Calculated properties

As2Se3 [C2/m], interstitial W / DD-RSH-CAM / closest tungsten–selenium distance, charge state +4: 2.43 angstrom / closest tungsten–selenium distance, charge state +2: 2.28 angstrom / closest tungsten–selenium distance, charge state +1: 2.34 angstrom / closest tungsten–selenium distance, charge state 0: 2.34 angstrom / closest tungsten–selenium distance, charge state -2: 2.34 angstrom